formula	space group	theory	volume per atom [A^3/atom]
tetragonal Cu2AlFeS4	I-4	SevenNet-l3i5 (machine-learned potential)	18.6